Calculated properties

Within DFT-PBEsol, the rubidium lanthanum indium oxide Rb2LaInO4 [P2/m] (in the unit cell of Rb2LaYO4) is found to have a conduction-band effective mass of 0.31 m0.
Within DFT-PBEsol, GePb3SSe2Te [C2/m] (remark: doubtful: the gap is so narrow that the bands may be inverted) is found to have a conduction-band effective mass of 0.11 m0.